Calculated properties

Compound & Symmetry & Case & Theory & Remark & Result \\
\hline
tungstenite (WS₂) & P6₃/mmc & point defect Ag_W & r²SCAN+rVV10 & this charge state isn't settled & Bader charge of the Ag atom (defect charge +1) 0.45 e; Bader charge of the Ag atom (defect charge 0) 0.49 e; Bader charge of the Ag atom (defect charge -1) 0.42 e \\
molybdenite (MoS₂) & P6₃/mmc & point defect Ag_Mo & r²SCAN+rVV10 & - & Bader charge of the Ag atom (defect charge +1) 0.47 e; Bader charge of the Ag atom (defect charge 0) 0.48 e; Bader charge of the Ag atom (defect charge -1) 0.47 e; Bader charge of the Ag atom (defect charge -2) 0.41 e \\
rhombohedral ZnInGaO₄ & R3m & point defect Ag_In & r²SCAN & - & Bader charge of the Ag atom (defect charge +2) 1.51 e; Bader charge of the Ag atom (defect charge +1) 1.37 e; Bader charge of the Ag atom (defect charge 0) 1.21 e; Bader charge of the Ag atom (defect charge -1) 0.98 e; Bader charge of the Ag atom (defect charge -2) 0.60 e \\
adatom-bearing Ag(111) & - & added Ag atom (originally bonded to 3 Ag) carrying 1 I and 1 PMe3, periodic surface cell, 1.80 nm² in area & r²SCAN+rVV10 & - & Bader charge of the Ag atom 0.14 e; total Bader charge of the ligands -0.12 e; outward displacement of the Ag atom 0.08 Å; length of the Ag atom's shortest bond to the surface 2.74 Å; number of the Ag atom's remaining bonds to the surface 3 \\
AgCl (100) surface & - & top Ag atom (originally bonded to 4 Cl) carrying 2 NH3, periodic surface cell, 1.81 nm² in area & r²SCAN+rVV10 & a state is an ion pair, not a neutral adsorbed molecule; a state may be metastable; the whole slab distorted, so it may not be the real surface & Bader charge of the Ag atom 0.53 e; total Bader charge of the ligands 0.32 e; outward displacement of the Ag atom 2.40 Å; number of the Ag atom's remaining bonds to the surface 0.0 \\
ZrO2 & P42/nmc & interstitial Ag & r²SCAN & - & Bader charge of the Ag atom (defect charge +2) 0.83 e; Bader charge of the Ag atom (defect charge +1) 0.59 e; Bader charge of the Ag atom (defect charge -1) -0.12 e \\
wurtzite GaN & - & point defect Agᵢ & r²SCAN & this charge state isn't settled & Bader charge of the Ag atom (defect charge +2) 0.47 e \\
B-Ta₂O₅ & - & point defect Agᵢ & r²SCAN & this charge state isn't settled & Bader charge of the Ag atom (defect charge +3) 1.21 e \\
alpha-Al2O3 & R-3c & interstitial Ag & r²SCAN & - & Bader charge of the Ag atom (defect charge -1) -0.79 e \\
bixbyite In₂O₃ & - & point defect Agᵢ & r²SCAN & - & Bader charge of the Ag atom (defect charge +3) 0.93 e; Bader charge of the Ag atom (defect charge +2) 0.76 e; Bader charge of the Ag atom (defect charge +1) 0.54 e \\
3C-SiC & F-43m & interstitial Ag & r²SCAN & this charge state isn't settled & Bader charge of the Ag atom (defect charge +2) -0.03 e \\
diamond cubic Si & Fd3̄m & point defect Ag_Si & r²SCAN & this charge state isn't settled; may be far off, from a poor partition & Bader charge of the Ag atom (defect charge -1) -0.60 e \\